{"compound": "ScTeI", "space_group": "Pmmn", "system": "freestanding sheet, 1L", "method": "r2SCAN+rVV10", "IP [eV]": 5.45}
{"compound": "PtAgCu2", "space_group": "I4/mmm", "method": "HSE06", "DOS within ~0.4 eV of E_F [states/eV per atom]": 0.212}
{"compound": "PtNi₃", "space_group": "Cmmm", "method": "r2SCAN", "DOS within ~0.4 eV of E_F [states/eV per atom]": 1.128, "spin polarization ratio near the Fermi energy [%]": -73.39, "maximum local spin moment [Bohr magnetons]": 0.875}
{"compound": "Ta₁₀Nb₃", "space_group": "P-1", "method": "r2SCAN", "DOS within ~0.4 eV of E_F [states/eV per atom]": 1.279}
{"compound": "HfZr₂N₃", "space_group": "P-6m2", "system": "neutral Zr on the Hf site, 48-atom supercell", "method": "r2SCAN", "DOS within ~0.4 eV of E_F [states/eV per atom]": 0.237}
{"compound": "Ga₇PAs₆", "space_group": "Cm", "system": "neutral Ga monovacancy (site 4 of 7), 42-atom supercell", "method": "BLYP", "computed maximum gap around the Fermi energy [eV]": 0.484, "computed HOMO-LUMO energy gap ΔE_HL [eV]": 0.000}
{"compound": "SnW2MoS8", "space_group": "P-6m2", "system": "Cl substituting for S (site 2 of 4), 1 in 24", "method": "rev-vdW-DF2", "remark": "doubtful: it includes the strain energy of another functional's geometry", "ΔE_sub [eV]": 1.38}
{"compound": "Sc8Cd3Ag", "space_group": "C2/m", "method": "PBEsol", "enthalpy of formation [eV atom⁻¹]": -0.17}
{"compound": "Li2HgBr4", "space_group": "P-42m", "system": "neutral Li vacancy, 28-atom cell, from the pure elements", "method": "r2SCAN", "formation enthalpy [eV]": 4.52}
{"compound": "NaFeO₂ (sodium ferrite)", "space_group": "Pc", "method": "HSE06", "a [Å]": 5.697, "unit cell dimension b [Å]": 7.093, "length of lattice vector c [Å]": 5.400}
{"compound": "Li₅CaZn₅Sn", "space_group": "Cm", "method": "SG4", "enthalpy of formation [eV atom⁻¹]": -0.14}
{"compound": "(11-20)-oriented ScCuSe₂ surface", "space_group": "P3m1", "system": "7.8 Å slab", "method": "HISS", "IP [eV]": 6.06}
{"compound": "antiferrodistortive strontium titanium oxide", "system": "Re-on-Ti substitution, substitution level 1/8", "method": "HSE06", "ΔE_sub [eV]": 5.57}
{"compound": "(100)-oriented TiAlN surface", "space_group": "I-4m2", "system": "6.2 Å slab", "method": "rMS-RPBEl", "DOS within ~0.2 eV of E_F [states/eV per atom]": 0.437}
{"compound": "Mg₄La₂IrRh", "space_group": "Amm2", "method": "TM", "DOS within ~0.2 eV of E_F [states/eV per atom]": 0.697}
{"compound": "Sc₂GaAlAs₄", "space_group": "Amm2", "method": "PBEsol", "remark": "doubtful", "static dielectric constant κ": 14.5}
{"compound": "Zr2CoPt", "space_group": "Pmc21", "method": "HSE06", "computed band-gap energy [eV]": 0.00}
{"compound": "RbZnP", "space_group": "P-6m2", "method": "PBEsol", "remark": "without LO-TO splitting", "maximum zone-center phonon frequency (no LO-TO splitting) [1/cm]": 320}
{"compound": "Y₂Sc₅N₇", "space_group": "C2/m", "method": "PET-MAD-S 1.6 (machine-learned potential)", "isotropic shear modulus μ (Hill approximation) [GPa]": 144.6, "E_Hill [GPa]": 338.6, "Voigt-Reuss-Hill Poisson ratio ν_VRH": 0.171, "longitudinal acoustic velocity (polycrystalline average) [km/s]": 8.692, "transverse elastic wave velocity in the polycrystal [km/s]": 5.476, "θ_D from the mean sound velocity [K]": 777.0}
{"compound": "(10-10)-oriented beta-tellurium(VI) oxide surface", "system": "4.3 Å slab", "method": "r2SCAN+D4", "remark": "doubtful: the cells may differ in a second way, such as a distortion that only some of them made, so their differences needn't come from the stated change", "E_surf [J m-2]": 0.95}
{"compound": "FePd₂Ni₆", "space_group": "C2/m", "method": "r2SCAN", "cell volume per atom [Å^3/atom]": 11.8}
{"compound": "Sc₂VAlO₆", "space_group": "R3", "system": "Sn-on-vanadium substitution, substitution level 1/4", "method": "TASK", "total magnetic moment per cell [Bohr magnetons]": 7, "maximum local spin moment [Bohr magnetons]": 2.184}
{"compound": "hcp Al", "space_group": "P63/mmc", "system": "(10-11) surface, 10.9 Å film", "method": "rev-vdW-DF2", "remark": "doubtful: it includes the strain energy of another functional's geometry", "E_surf [J m-2]": 1.00, "lab value": "Al (Fm-3m): mean surface energy 1.08 J/m² (at the melting point)"}
{"compound": "(110)-oriented La₃ZnIn₂ surface", "space_group": "P4/mmm", "system": "10.6 Å slab", "method": "PBEsol", "E_surf [J m-2]": 0.84}
{"compound": "ordered Cd₀.₂₅Zn₀.₇₅Te", "space_group": "P1", "system": "Ga-on-Cd substitution, substitution level 1/4", "method": "PBEsol", "computed maximum gap around the Fermi energy [eV]": 0.827, "computed HOMO-LUMO energy gap ΔE_HL [eV]": 0.000}
{"compound": "KCrSeTe", "space_group": "R3m", "method": "SevenNet-0 (machine-learned potential)", "enthalpy of formation [eV atom⁻¹]": -0.73}
{"compound": "Ca₂MnI₆", "space_group": "P-31m", "method": "r2SCAN+rVV10", "a [Å]": 7.544, "length of lattice vector c [Å]": 6.957, "density ρ [g/cm³]": 4.342, "avg. NN distance r_NN [Å]": 2.976, "avg. interlayer spacing [Å]": 6.957}
{"compound": "W₂NiP₃", "space_group": "C2/m", "method": "HSE06", "computed band-gap energy [eV]": 0.00}
{"compound": "TaO (tantalum(II) oxide)", "space_group": "Pm-3m", "system": "(110) facet, 9.9 Å slab", "method": "AM05", "remark": "doubtful: it includes the strain energy of another functional's geometry", "E_surf [J m-2]": 2.99}
{"compound": "ScPdSn", "space_group": "P-62c", "system": "neutral Pd monovacancy (10-fold site), 36-atom supercell", "method": "rMS-RPBEl", "DOS within ~0.4 eV of E_F [states/eV per atom]": 0.405}
{"compound": "SrCo₂Al₉", "space_group": "P6/mmm", "system": "Au-on-Co substitution, substitution level 1/4", "method": "HSE06", "DOS within ~0.4 eV of E_F [states/eV per atom]": 0.203}
{"compound": "Zr₄RuRh", "space_group": "P4/mmm", "method": "HSE06", "DOS within ~0.4 eV of E_F [states/eV per atom]": 0.620}